First-principles data

We ran PET-OMAD-S (machine-learned potential) on the (001) surface of IrAsTe (P21/c) (15.5 Å film) and found that its surface energy γ is 1.01 J/m2.
We ran HISS on the SnPd2Y(10-10) surface (P63/mmc) (3.9-Å-thick slab) (remark: doubtful: it includes the strain energy of another functional's geometry) and found that its surface energy γ is 1.56 J/m2.
We ran HISS+SOC on the PbGeTeO6(11-20) surface (P312) (10.2-Å-thick slab) (remark: doubtful: it includes the strain energy of another functional's geometry) and found that its surface energy γ is 0.95 J/m2.
We ran MACE-MPA-0 (machine-learned potential) on the CaO2(100) surface (Pna21) (3.5-Å-thick slab) and found that its surface energy γ is 0.91 J/m2.
We ran LDA on the (010) surface of Sr2GaSbP (P21/m) (8.8 Å film) (remark: doubtful: it includes the strain energy of another functional's geometry) and found that its surface energy γ is 0.68 J/m2.
When the AlCo2Ta2(100) surface (P4/mbm) (10.2-Å-thick slab) is calculated with OFR2 (remark: doubtful: it includes the strain energy of another functional's geometry), the surface energy γ is 2.81 J/m2.
When the SnRhZrLi(110) surface (F-43m) (6.8-Å-thick slab) is calculated with optB88-vdW (remark: doubtful: it includes the strain energy of another functional's geometry), the surface energy γ is 1.57 J/m2.
We ran LDA on the In3Ag8(110) surface (C2/m) (11.2-Å-thick slab) (remark: doubtful: it includes the strain energy of another functional's geometry) and found that its surface energy γ is 1.14 J/m2.